Formula, Symmetry, Case, experimental value, Theory, Remark, Result
TiGeSi, Fdd2, "(100) surface, 6.1 Å film", -, BLYP, -, vacuum work function 3.7 eV
Mg3ZnO4(010) slab, No. 12, 4.5 Å film, -, DFT (PBE), -, ionisation energy 4.3 eV
Sn3GeO8, Immm, "neutral O vacancy (site 2 of 3), 24-atom cell, from the pure elements", -, DFT-LDA, doubtful, formation energy 4.4 eV
Ta6C2N, No. 149, -, -, DFT (PBE), -, density of states within about 0.4 eV of the Fermi energy 0.332 states/eV per atom
B31 NiSi(001) slab, -, 13.7 Å film, NiSi (Pnma): work function = 4.82 eV, DFT-LDA, -, vacuum work function 4.6 eV
GeSb2Te4, No. 160, "2D sheet, 1 layer", -, rev-vdW-DF2, doubtful, electron affinity 4.9 eV
Sb2SeTe2, R3m, "sheet, 3 layers", -, HSEsol, doubtful, ionisation energy 4.4 eV
chalcopyrite CuInS2(110) slab, No. 122, 7.8 Å film, -, PET-OMat-S+D3(BJ) (machine-learned potential), -, surface energy γ 0.7 J m⁻²
TaC, No. 194, -, -, DFT (PBEsol), -, computed bandgap energy 0.0 eV
In2AlPAs2, No. 8, "neutral P-on-As antisite (P_{As}) (next to 2 Al and 2 In), 36-atom cell, from the pure elements", -, DFT (r2SCAN), doubtful: it includes the strain energy of another functional's geometry, formation energy 0.1 eV
In2AlN3, -, "film, in (100) orientation,, about 10 Å thick (on the ordered crystal's own axes)", -, revTPSS, -, computed bandgap energy 0.8 eV
SnGeSe4, No. 10, "2D sheet, 2 layers", -, DFT-LDA, doubtful, vacuum work function 6.0 eV